Simulation summary

crystal, symmetry, case, experiment, functional, electron affinity [eV]
Y2ScGaN4, "R3m, rhombohedral", "(11-20) facet, 4.9 Å film", -, DFT-PBEsol, 2.51
beta-silicon nitride, "P63/m, hexagonal", "(0001) facet, 5.8 Å film", Si3N4 (amorphous): electron affinity = 2 eV, PBE+D3(BJ), 3.91
tungsten ditelluride, -, "sheet, under -0.75% of biaxial strain in its plane", -, DFT-HSE06, 3.33
Al6SbP2As3, "P31m, trigonal", "(10-10) facet, 18.1 Å film", -, HSE06@PBE, 3.57
ScInN2, -, "(11-20) film, about 7 Å thick", -, DFT-PBEsol, 3.30
4H-silicon carbide, "P63mc, hexagonal", "(10-10) facet, 5.3 Å film, hydrogen-capped", -, DFT-PBEsol, 2.05
B4 magnesium selenide, -, "(11-20) facet, 10.5 Å film", -, rVV10, 3.65
RbBr, Pm-3m, "(110) surface, 16.8 Å film", -, HSE06@PBE, 1.07
α-MoO3, Pnma, "sheet, 2 layers", MoO3 (Pnma): electron affinity = 6.4 eV, vdW-DF2, 6.99
Al2GaAs3, "I-4m2, tetragonal", "(100) facet, 8.0 Å film", -, DFT-HSE06, 3.93
rutile GeO2, P42/mnm, "(100) surface, 4.5 Å film", -, DFT-PBE, 6.12
lithium metagermanate, "Cmc21, orthorhombic", "(110) facet, 9.5 Å film", -, DFT-PBEsol, 2.52